We ran PBEsol on r²SCAN+rVV10 geometries on a Pca2_1 Hf0.5Zr0.5O2(111) ferroelectric capacitor with Pt(111) electrodes under short-circuit boundary conditions (6 cation planes thick, ordered alloy, fcc Pt strained to fit the film, abrupt single-domain model, polarization counted from cubic fluorite, with 1/2 N added for each outermost cation at its top interface, polarized away from the top interface) (remark: not checked against measurements; an electrode reconstructed) and found that its out-of-plane electric field in the film (negative when opposite to the polarization) is -2.7 MV/cm.

When a ferroelectric Pca2_1 Hf0.5Zr0.5O2(111) film sandwiched between Ru(0001) electrodes under short-circuit conditions (6 cation planes thick, ordered alloy, hcp Ru strained to fit the film, abrupt single-domain model, polarization counted from cubic fluorite, with V in place of all the outermost cations and 1/2 O added for each outermost cation at its top interface, polarized away from the top interface) is calculated with r²SCAN+rVV10 (remark: not checked against measurements; sensitive to spin), the out-of-plane electric field in the film (negative when opposite to the polarization) is 0.2 MV/cm.

We ran PBEsol on r²SCAN+rVV10 geometries on the Cr(001)/P4mm-BaTiO3(001)/Cr(001) junction in short circuit (17 cation planes thick, ending in BaO, bcc Cr strained to fit the film, started as one domain, polarity named as it started) (remark: not checked against measurements; the film split into two opposed domains, so its polarization and field are only means; carriers spilled into the film in r2SCAN+rVV10, so barriers and fields reflect a pinned band edge, not the interface; rough, as the potential in the film isn't linear) and found that its out-of-plane electric field in the film (negative when opposite to the polarization) is 0.0 MV/cm.

When a wurtzite Al0.86Sc0.14N(0001) thin-film capacitor with its top and bottom Rh(111) electrodes shorted together (8 cation planes thick, ordered alloy with zigzag chains of the rarer cation, fcc Rh strained to fit the film, abrupt single-domain model) is calculated with TASK on r²SCAN+rVV10 geometries (remark: not checked against measurements), the out-of-plane electric field in the film (negative when opposite to the polarization) is 0.5 MV/cm.

When a (001)-oriented SrRuO3/P4mm-PbTiO3/SrRuO3 heterostructure with RuO2-terminated electrodes under short-circuit boundary conditions (17 cation planes thick, ending in PbO, cubic perovskite SrRuO3 strained to fit the film, abrupt single-domain model, with Ca in place of all the outermost cations at its top interface, polarized toward the top interface) is calculated with r²SCAN+rVV10 (remark: not checked against measurements; sensitive to spin; a band edge is near the Fermi level in r2SCAN+rVV10, so carriers may spill into the film), the out-of-plane electric field in the film (negative when opposite to the polarization) is -4.0 MV/cm.

We ran RPBE on r²SCAN+rVV10 geometries on a wurtzite Al0.67Sc0.33N(0001) thin-film capacitor with its top and bottom Mo(110) electrodes shorted together (8 cation planes thick, ordered alloy with zigzag chains of the rarer cation, at -2% biaxial strain, bcc Mo strained to fit the film, abrupt single-domain model) (remark: not checked against measurements; the electrode is strained by up to 6.3%) and found that its out-of-plane electric field in the film (negative when opposite to the polarization) is 3.4 MV/cm.

When a ferroelectric Pca2_1 Hf0.5Zr0.5O2(001) film sandwiched between W(110) electrodes under short-circuit conditions (8 cation planes thick, ordered alloy, at +2% biaxial strain, bcc W strained to fit the film, abrupt single-domain model, polarization counted from cubic fluorite) is calculated with TASK on r²SCAN+rVV10 geometries (remark: not checked against measurements), the out-of-plane electric field in the film (negative when opposite to the polarization) is 3.9 MV/cm.

We ran LDA on r²SCAN+rVV10 geometries on a wurtzite Zn0.67Mg0.33O(0001) thin-film capacitor with its top and bottom Au(111) electrodes shorted together (8 cation planes thick, ordered alloy with zigzag chains of the rarer cation, fcc Au strained to fit the film, abrupt single-domain model) (remark: not checked against measurements; an electrode reconstructed; a band edge may be pinned at the Fermi level) and found that its out-of-plane electric field in the film (negative when opposite to the polarization) is -2.8 MV/cm.